First-principles data

[r2SCAN with a full core hole] amorphous multicomponent oxide with In, Ga and Zn cations in a mole ratio of 1:1:2, O atom (neighbours Ga at 1.89 Å (which has 4 O), Zn at 1.98 Å (4 O), In at 2.03 Å (4 O)), quenched structure 4, no defects, broadening of 1 eV, energy axis shifted so the ZnO peak matches experiment (remark: not checked against measurements; a learned potential made the glass): X-ray absorption cross-section σ at O K-edge peak 1 of 2 = 1.19 Mb, peak absorption cross section at the oxygen K edge (2nd peak out of 2) = 0.46 Mb